Computed values

r2SCAN+rVV10 gives Tl2Cr3Te6 (C2/m) a formation enthalpy of -0.41 eV atom⁻¹.